Computed values

Crystal; Space group; Case; Theory; Remark; Result
alpha-alumina; -; pair made of C substituting for O and La substituting for Al, charge +1, spin 1/2, about C1 symmetry, nucleus: Al with 4 O at 1.75 to 2.14 Å and 1 C at 1.94 Å, 1.94 Å from the atom with the most spin; PBEsol on HSE06 geometries; "this charge is never the stable one; the sign means little, as η is near 1"; quadrupole coupling eQVzz/h of ²⁷Al -9.57 MHz
wurtzite aluminum nitride; #186; pair made of Mg substituting for Al and O substituting for N, charge +1, spin 1/2, about Cs symmetry, nucleus: Al with 4 N at 1.87 to 1.91 Å, 1.91 Å from the atom with the most spin, mean of 2 alike; PBEsol on HSE06 geometries; -; "quadrupole coupling eQVzz/h of ²⁷Al 4.40 MHz; net spin on the atom (in its Voronoi cell) 0.000 electrons"